DFT results

Calculations on LaZnGa (P4/nmm) with PBEsol yield a density of states within about 0.2 eV of the Fermi level of 0.734 states/eV per atom, a shear modulus (Hill average) of 30.01 GPa, a Young's modulus (Hill average) of 76.05 GPa, an elastic constant C11 of 97.50 GPa, an elastic constant C12 of 22.71 GPa and an elastic constant C13 of 39.45 GPa.

With r2SCAN+rVV10, we obtain for InNiSn (F-43m, #216) a density of states within about 0.2 eV of the Fermi level of 0.335 states/eV per atom and a mean Fermi velocity of 10.20 10⁵ m/s.

With HSEsol, we obtain for TaTi5C3 (P31m) a density of states within about 0.2 eV of the Fermi level of 0.572 states/eV per atom.

Calculations on AgAlTe$_{2}$ (Pmn2$_{1}$, #31) (+1.6% biaxial strain in the (100) plane) with PBEsol yield a density of states within about 0.2 eV of the Fermi level of 0.026 states/eV per atom, an energy relative to the unstrained cell of 3.327 meV/atom and a mean in-plane stress, positive in tension of 1.114 GPa.